Simulation summary

compound	symmetry	system	theory	remark	result
diopside (calcium magnesium metasilicate)	C2/c	-	DFT (LDA)	-	mean distance from Mg to its 6 nearest neighbours 2.048 Å
(010) FeB-type zirconium monosilicide surface	-	9.4 Å thick	DFT-PBEsol	-	surface energy 2.04 J/m2
InAl₄P₃As₂	R3m	-	DFT (r2SCAN)	-	lattice constant a 3.986 Å; lattice constant c 48.88 Å
Na₃CaYSe₄	P4̄3m	La incorporated on the Y sublattice, 1/4 substitution	PET-OMat-S+D3(BJ) (machine-learned potential)	-	substitution energy -0.46 eV
lead bromide (PbBr₂)	Cmce	2D form, 3-layer slab	LAK	-	electron affinity 4.06 eV
lithium thiogallate (LiGaS₂)	P3̄m1	-	PET-OMAD-S (machine-learned potential)	-	lowest optical phonon at the zone centre (negative if imaginary) 145.5 cm⁻¹
ZnWO4	P2/c	(001) surface, 10.0 Å film	DFT-PBE	-	ionization energy 7.74 eV
3R-molybdenum diselenide	-	2D form, 5-layer slab	PW91	doubtful	electron affinity 4.02 eV